compound  case  functional  remark  E$_m$(Zr_i) along [110], interstitial or interstitialcy [eV]  E$_m$(Zr_i) along [$\bar{1}$10], interstitial or interstitialcy [eV]
Zr diffusion along the coincidence interface of Cu(001) with TiN(001)  lattices matched 13:9 by surface cells, in-plane rotation 33.7°, TiN lattice strained to fit by 1.5% and 1.5%  DFT-PBEsol  the same calculation in r2SCAN missed its lab check; an idealized interface; may depend on the cell's width  2.46  2.46